Formula & Space group & Case & Theory & Remark & Result \\
\hline
Y₇AuO₁₂ & C2/c & dopants far apart & r2SCAN & doubtful & calculated widest DOS gap near the Fermi level EF 1.562 eV \\
Mg₂CdSe₂Te & Cm & - & MN15 & - & calculated widest DOS gap near the Fermi level EF 3.931 eV; calculated HOMO-LUMO gap 3.931 eV \\